Simulation summary

Q: What does harmonic transition-state theory on RPBE//rev-vdW-DF2 give for the reaction Rh(MeCp)(chd)* → Rh(chd)* + (MeCp)* on Rh(111) precovered with 1.3 (MeCp) per nm² (1.57 nm² cell, chd: 1,3-cyclohexadiene) (remark: the saddle is mainly another motion than the bond's breaking; may be too fast, as any rise to the separated fragments isn't counted; the reactant is unbound in this method, so this means little)?
A: The log₁₀ of the forward rate constant k$_f$ (s⁻¹) at 200 °C is 1.4, the log₁₀ of the forward rate constant k$_f$ (s⁻¹) at 300 °C is 3.2 and the log₁₀ of the forward rate constant k$_f$ (s⁻¹) at 400 °C is 4.4.

Task: estimate the PBEsol result for Ruddlesden-Popper Sr4Ti3O10 with 1 La for Sr and 1 Na for Sr in 2 formula units (lowest arrangement found, stress-free, space group P1, the ideal Ruddlesden-Popper cell's axes a ≤ b) (remark: the same calculation in PBEsol on the r2SCAN+rVV10 structure missed its lab check; the Ruddlesden-Popper cell can't hold tilts that may lower it).
Answer: optical relative permittivity parallel to a 5.64, high-frequency dielectric constant along b 5.65 and high-frequency dielectric constant along c 5.27

Q: What does r2SCAN give for an H atom (of a hydroxyl; nearest O at 1.018 and 1.53 Å; its O has Ga at 1.86 Å (which has 4 O), Zn at 1.97 Å (4 O)) at interstitial H (charge +1; as a hydroxyl; nearest metals Ga at 2.2 Å, Zn at 2.3 Å, Zn at 2.3 Å, Zn at 2.7 Å and Zn at 2.8 Å) in amorphous oxide with a metal composition of In:Ga:Zn = 1:3:6 (remark: such values missed their lab check, which had only other elements; a learned potential made the glass; includes a lasting rearrangement of the glass)?
A: The ²H quadrupolar coupling constant (C_Q) is 0.150 MHz and the electric field gradient asymmetry parameter is 0.23.

Task: estimate the HSE06 result for the $\mathrm{Mg_{Si}}$–$\mathrm{N_{C}}$ pair in 4H-SiC (most stable geometry for each charge state) (remark: not checked against measurements).
Answer: Fermi level above E$_V$ at which the stable charge state changes between +1 and 0, for a hydrostatic volume change of -1.5% 0.306 eV, Fermi level above E$_V$ at which the stable charge state changes between +1 and 0, for a hydrostatic volume change of +1.5% 0.309 eV, Fermi level above E$_V$ at which the stable charge state changes between +1 and 0, with -2% biaxial strain in the (001) plane 0.144 eV, Fermi level above E$_V$ at which the stable charge state changes between +1 and 0, with +2% biaxial strain in the (001) plane 0.280 eV, thermodynamic transition level (+1/0) relative to the valence band maximum, uniaxial stress along [100] giving -1% strain, energetically preferred orientation 0.224 eV and thermodynamic transition level (+1/0) relative to the valence band maximum, uniaxial stress along [100] giving +1% strain, energetically preferred orientation 0.280 eV

Q: What does HSE06 give for an O dangling bond (backed by one Si) with added OH near the interface of SiO2 on Si(001) (model 2) (distance from interface 2 into the amorphous SiO$_2$: 3.8 Å) (remark: one site in one model)?
A: The net spin magnetic moment in charge state 0 is 0.00 μ_B.

Task: estimate the optB88-vdW//rev-vdW-DF2 result for an adlayer of Me-amd on Co/Si-terminated CoSi$_2$(110) (1.62 nm² cell, Me-amd: N,N'-dimethylacetamidinate) (remark: not checked against measurements).
Answer: mean formation energy per adsorbate at 0.6 per nm², referenced to CH$_4$(g), NH$_3$(g) and H$_2$(g) 2.58 eV, mean formation energy per adsorbate at 1.2 per nm², referenced to CH$_4$(g), NH$_3$(g) and H$_2$(g) 2.65 eV, mean formation energy per adsorbate at 1.9 per nm², referenced to CH$_4$(g), NH$_3$(g) and H$_2$(g) 2.69 eV, mean formation energy per adsorbate at 2.5 per nm², referenced to CH$_4$(g), NH$_3$(g) and H$_2$(g) 2.71 eV, mean formation energy per adsorbate at 3.1 per nm², referenced to CH$_4$(g), NH$_3$(g) and H$_2$(g) 2.90 eV and mean formation energy per adsorbate at 3.7 per nm², referenced to CH$_4$(g), NH$_3$(g) and H$_2$(g) 3.22 eV

Q: What does ωB97X-D3(BJ) give for the gas-phase TaI$_5$···SiH(CH$_3$)$_3$ adduct formed prior to ligand exchange to TaHI$_4$ and SiI(CH$_3$)$_3$ (spin singlet)?
A: The silicon–iodine distance for the bond that the reaction forms is 3.85 Å and the bond order (Mayer) of the Si–I bond formed on going from reactants to products is 0.00.

Q: What does r²SCAN-D4/SMD//B3LYP-D4 give for the aqueous cleavage of the Ti-O bond of TiF3-OSi(OH)3 (a cluster model of a silicate of Ti) by H2O2 (keeping its O-O bond) (3 further explicit waters, etchant at 1 mol/L, a path on which the metal first binds the new group) (remark: this method missed its lab check; the metal has fewer neighbors than in many solids, so may react far more easily than its film; the metal may hold too few waters; ωB97M-V's barriers on metals are below measured ones; forms with a further bridge, which can be much lower, were left out)?
A: The ΔG‡(25 °C, largest rise from reactants or any earlier minimum) is 28.1 kJ/mol and the log10(k$_{Eyring}$/s⁻¹) per bond at 25 °C with 1 mol/L etchant is 7.9.

Q: What does ωB97M-V/SMD//B3LYP-D4 with no outer waters give for the conversion of aqueous [VO(H$_2$O)$_5$]²⁺ to [VO(C$_5$H$_7$O$_2$)(H$_2$O)$_3$]⁺ with uptake of one C$_5$H$_7$O$_2$⁻ and loss of 2 H$_2$O (ligand, in any protonation state: acetylacetonate) (remark: this method missed its lab check; the method's mean absolute error on like measurements is 9.3 log units)?
A: The log10 of the association constant at 25 °C is 23.1 and the standard reaction Gibbs energy at 25 °C is -131.9 kJ/mol.

Q: What does PBEsol give for the band of the umbrella of CH3 bonded to N (2 modes per cell) at the reacting site after the step Ge-H* + SiMe3(NMe2) → Ge-NMe2* + SiHMe3 on 2×1-reconstructed (100) face of germanium with one hydrogen atom chemisorbed on every dimer atom (supercell cross-section 1.3 nm²) (remark: not checked against measurements; the product may have lower forms)?
A: The IR intensity per cell from the dynamic dipole normal to the surface is 2.3 km/mol.

Q: What does LAK on r²SCAN geometries give for a Zn atom (bonded to 4 O; 3.82 Å from the defect) at an O vacancy with one H 2.2 Å away (charge -1; as H on metal; the missing O was bonded to 1 Ga and 3 Zn; the metals nearest to the vacant site are Zn at 1.5 Å, Zn at 1.9 Å, Zn at 2.1 Å, Ga at 2.3 Å and Ga at 3.4 Å) in gallium zinc oxide (amorphous, 1 Ga per 1 Zn) (remark: such values missed their lab check; a learned potential made the glass; the structure isn't a minimum in HSE06; metals trap two of the electrons)?
A: The ⁶⁷Zn NMR quadrupolar coupling parameter C_Q is 31.2 MHz.

Task: estimate the binary-encounter-Bethe (BEB) theory on Hartree-Fock orbitals with an ωB97M-V threshold result for gaseous ZnEt(OH) (name: ethyl(hydroxo)zinc) (remark: this method missed its lab check).
Answer: maximum total electron ionization cross section σ$_{max}$ 9.95 Å²